DFT results

Within PBEsol, an ordered Cd0.5Zn0.5O(11-20) slab (R3m) (10.1 Å slab) is found to have an average nearest-neighbor distance of 1.980 Å, a slab thickness d between the centres of the outermost atoms of 8.934 Å and a shortest nearest-neighbor distance of 1.859 Å.
The (10-10) surface plane of PdNiSi (palladium nickel silicide) (P-62m) (15.8 Å slab) was studied in PBEsol, where its average nearest-neighbor distance equals 2.337 Å, its slab thickness d between the centres of the outermost atoms equals 14.45 Å and its shortest nearest-neighbor distance equals 2.266 Å.
Within PBE, a 2D slab of Ta3SeS5 is found to have an average nearest-neighbor distance of 2.494 Å, an out-of-plane distance between the outermost atoms of 3.307 Å, a unit cell dimension a of 5.820 Å, a mean interatomic distance between sulfur and its 3 nearest neighbouring atoms of 2.480 Å and a mean interatomic distance between selenium and its 3 nearest neighbouring atoms of 2.623 Å.
Within PBE, an ordered W0.5Mo0.5Si2(010) slab (P21/m) (6.8 Å slab) is found to have an average nearest-neighbor distance of 2.559 Å, a slab thickness d between the centres of the outermost atoms of 4.615 Å and a shortest nearest-neighbor distance of 2.524 Å.
a B1 potassium fluoride(001) slab (10.6 Å slab) was studied in PBEsol, where its average nearest-neighbor distance equals 2.626 Å, its slab thickness d between the centres of the outermost atoms equals 7.949 Å and its shortest nearest-neighbor distance equals 2.621 Å.
a cubic platinum dibismuthide(001) slab (6.7 Å slab) was studied in PBEsol, where its average nearest-neighbor distance equals 2.686 Å, its slab thickness d between the centres of the outermost atoms equals 4.791 Å and its shortest nearest-neighbor distance equals 2.685 Å.
Within PBE, the (100) surface of TiVO4 (Pmn21) (5.8 Å film) is found to have an average nearest-neighbor distance of 1.773 Å, a slab thickness d between the centres of the outermost atoms of 4.693 Å and a shortest nearest-neighbor distance of 1.737 Å.
an intermetallic TiTaW2(010) slab (Cmm2) (4.5 Å slab) was studied in LDA, where its average nearest-neighbor distance equals 2.604 Å, its slab thickness d between the centres of the outermost atoms equals 2.272 Å and its shortest nearest-neighbor distance equals 2.501 Å.